- 5-atom Pd cluster on the hydroxylated m-HfO₂ (-111) surface, with terminal and bridging OH coverages of 2.3 and 2.3 nm⁻², lowest-energy isomer identified, without surface reaction: r2SCAN+rVV10 (remark: this method missed its lab check; this method wrongly makes the bulk metal magnetic) energy per atom relative to the bulk metal 1.55 eV
- OH-terminated α-cristobalite SiO₂(101) with 4.9 single Si-OH groups per nm², band of the bend of OH bonded to Hf and Si (one mode per cell) at the reacting site after the step O-HfCl3* + tBuOH → O-HfCl2(OtBu)* + HCl (earlier: HfCl4 binds at O-H and loses Cl as HCl), supercell cross-section 1.6 nm²: r2SCAN+rVV10 (remark: such values missed their lab check in r2SCAN+rVV10; the product may have lower forms) harm. freq. 1068 cm^-1
- reaction Ru(C2H5)Cp(CO)2* → Ru(cyclo[CCHCHCHCH])(C2H5)(CO)2* + H* on Ru(10-15) precovered with 4.1 C2H5 per nm², cell cross-section 1.69 nm^2: harmonic transition-state theory on optB88-vdW//rev-vdW-DF2 (remark: the same calculation in rev-vdW-DF2 missed its lab check on clean surfaces' barriers; the barrier may be far too high, as the path may not begin at the reactant's lowest pose; may be too fast, as any rise to the separated fragments isn't counted) decadic logarithm of the forward rate coefficient in s⁻¹ at 200 °C 5.8, decadic logarithm of the forward rate coefficient in s⁻¹ at 300 °C 7.0, decadic logarithm of the forward rate coefficient in s⁻¹ at 400 °C 7.9
- the reaction Al(CH3O)* → Al* + CH3O* on Al-terminated Al3Ta(110): RPBE//rev-vdW-DF2 activation energy from the adsorbed reactant 0.17 eV
- 6-atom Zn cluster on the bare InP(110) surface, adsorption only, no surface reaction: r2SCAN+rVV10 (remark: this method missed its lab check; the flat form isn't level) relative energy of the upright or heaped isomer with respect to the flat-lying isomer 0.04 eV
- the aqueous cleavage of the Ge-Si bond of GeH(SiH3)(OH)-SiH3 (a cluster model of SiGe) by water (helped by H3PO4), 3 further explicit waters, etchant at 1 mol/L, direct path with no adduct: PBE0-D3(BJ)/SMD//B3LYP-D4 (remark: this method missed its lab check; ωB97M-V's barriers for Ge and SiGe are far above those from measured etch rates) overall free-energy barrier ΔG‡ (25 °C, largest climb from the reactants or any earlier minimum) 161.7 kJ mol⁻¹, decadic logarithm of the Eyring–Polanyi rate per bond in s⁻¹ at 25 °C with etchant at 1 mol dm⁻³ -15.5
- otherwise hydrogen-passivated Si₀.₅Ge₀.₅(001)-2×1 surface, band of the Si-Ge stretch of GeH3 bonded to Si (mixed with the motion of the slab's own bonds; 2 modes per cell) at the reacting site after the step Ge2H6(g) → GeH3* + GeH3* (at the two atoms of one dimer (bare Si and bare Si)), supercell cross-section 2.5 nm²: DFT-PBEsol (remark: not checked against measurements; the product may have lower forms) IR intensity per cell from the dynamic dipole normal to the surface 0.0 km/mol
- gaseous GaCl3(OMe2), name: trichloro(dimethyl ether)gallium: CCSD(T)//ωB97X-D3(BJ) (remark: not checked against measurements) VIE 11.17 eV, adiabatic ionization energy 10.29 eV, adiabatic EA (anion relaxes to weakly associated fragments) 1.01 eV, VDE (fragmented anion, loosely held together) 3.41 eV